crystal & symmetry & case & functional & basal-plane resistivity scaling figure of merit (ρ_0λ) [10⁻¹⁶ Ω m²] & ρλ along the c-axis [10⁻¹⁶ Ω m²] \\
\hline
HfPdGa₂ & P4/mmm & - & r²SCAN & 10.09 & 12.49 \\
ScCu₂ & P6/mmm & lattice parameters set to ScZn₂ values & r²SCAN & 8.013 & 16.30 \\